DFT results

When TiNbMoAl5 in P4/mmm is calculated with HISS, the mean density of states in a window of roughly ±0.4 eV centred on E_F is 0.361 states/eV per atom.
We ran r²SCAN-L on the neutral selenium vacancy (site 1 of 5) in Ta2W2S3Se5 in P3m1 (48-atom supercell) and found that its mean density of states in a window of roughly ±0.4 eV centred on E_F is 0.377 states/eV per atom.
When the neutral platinum vacancy in NbPtCu4 in F-43m (24-atom supercell) is calculated with HSE06 (remark: doubtful: the average over energy may be far from the value at the Fermi level itself, and can even change the other way), the mean density of states in a window of roughly ±0.4 eV centred on E_F is 0.370 states/eV per atom.
We ran BEEF-vdW on Nb4Ga2BC in P-31m and found that its mean density of states in a window of roughly ±0.4 eV centred on E_F is 0.382 states/eV per atom.
We ran HSE06 on hafnium on the zirconium site in ZrAuIn in P6_3mc (1 out of 12) and found that its mean density of states in a window of roughly ±0.4 eV centred on E_F is 0.228 states/eV per atom.
We ran MGGAC on Nb5WC2N4 in P3m1 and found that its mean density of states in a window of roughly ±0.4 eV centred on E_F is 0.276 states/eV per atom.
When indium on the ruthenium site in RuN2 in Pnnm (1 out of 8) is calculated with HSE12, the mean density of states in a window of roughly ±0.4 eV centred on E_F is 0.107 states/eV per atom.
We ran r2SCAN on the neutral antimony vacancy (site 3 of 3) in Pt2SnSb3 in Pm (24-atom supercell) and found that its mean density of states in a window of roughly ±0.4 eV centred on E_F is 0.372 states/eV per atom.
When NpCo2 in Fd-3m is calculated with BEEF-vdW, the mean density of states in a window of roughly ±0.4 eV centred on E_F is 2.361 states/eV per atom and the largest local spin magnetic moment μ_spin is 0.000 μ_B. Experimentally, NpCo2 (Fd-3m) has an ordered moment of 0.5 μB (cubic Laves phase (MgCu2 type), for Np, neutron diffraction or Mössbauer).
When a neutral yttrium-on-scandium antisite in Mg14YSc in P4/mmm (64-atom supercell) is calculated with r2SCAN, the mean density of states in a window of roughly ±0.4 eV centred on E_F is 0.470 states/eV per atom.
We ran HSEsol on TaNbMo2S8 in Pmm2 and found that its mean density of states in a window of roughly ±0.4 eV centred on E_F is 0.269 states/eV per atom.
We ran vdW-DF3-opt2 on bismuth on the tin site in PdNiCuSn in I-4m2 (1 out of 8) and found that its mean density of states in a window of roughly ±0.4 eV centred on E_F is 0.476 states/eV per atom.
We ran PBEsol on sulfur on the carbon site (site 5 of 8) in TaNbC2 in R3m (12.5% S substitution) and found that its mean density of states in a window of roughly ±0.4 eV centred on E_F is 0.345 states/eV per atom.
When a neutral sulfur-on-palladium antisite in coldwellite (Pd3Ag2S) (24-atom supercell) is calculated with MS-PBEl, the mean density of states in a window of roughly ±0.4 eV centred on E_F is 0.318 states/eV per atom.
We ran HSE06 on MnAu5Cu in P4/mmm and found that its mean density of states in a window of roughly ±0.4 eV centred on E_F is 0.197 states/eV per atom, its spin polarization around the Fermi energy is -1.94 % and its largest local spin magnetic moment μ_spin is 4.577 μ_B.
We ran TM on hafnium on the tantalum site (next to 6 N) in Ta2Nb4CN5 in Pmm2 (1 out of 8) and found that its mean density of states in a window of roughly ±0.4 eV centred on E_F is 0.353 states/eV per atom.
We ran PBEsol on TiW in R3 and found that its mean density of states in a window of roughly ±0.4 eV centred on E_F is 1.070 states/eV per atom.
We ran PBEsol on MnFe3Co4Ni8 in Pmm2 and found that its mean density of states in a window of roughly ±0.4 eV centred on E_F is 0.963 states/eV per atom, its spin polarization around the Fermi energy is -23.73 %, its Voigt–Reuss–Hill shear modulus is 109.5 GPa, its polycrystalline Young's modulus (Hill) is 280.7 GPa, its largest local spin magnetic moment μ_spin is 3.066 μ_B and its Poisson's ratio (Hill) is 0.282.
We ran r²SCAN+rVV10 on Mn3CdGe2 in P6/mmm and found that its mean density of states in a window of roughly ±0.4 eV centred on E_F is 0.490 states/eV per atom, its spin polarization around the Fermi energy is -25.06 % and its largest local spin magnetic moment μ_spin is 3.240 μ_B.
When BaLa2Zn3 in P4/mmm is calculated with r²SCAN+SOC, the mean density of states in a window of roughly ±0.4 eV centred on E_F is 0.847 states/eV per atom.
We ran HSE06 on P substituting for Te in TiCu3Te3Se in R3m (1 in 12) (remark: doubtful: the cells may differ in a second way, such as a distortion that only some of them made, so their differences needn't come from the stated change) and found that its mean density of states in a window of roughly ±0.4 eV centred on E_F is 0.394 states/eV per atom.
When Ba2Sr8Mg in P4/mmm is calculated with r2SCAN, the mean density of states in a window of roughly ±0.4 eV centred on E_F is 1.436 states/eV per atom.
When a neutral H interstitial in Ag2PO4 in I4/mmm (28-atom cell) is calculated with HSE06, the mean density of states in a window of roughly ±0.4 eV centred on E_F is 0.213 states/eV per atom.
When CaNi4Sn2 in I4/mcm is calculated with r²SCAN-L, the mean density of states in a window of roughly ±0.4 eV centred on E_F is 0.685 states/eV per atom.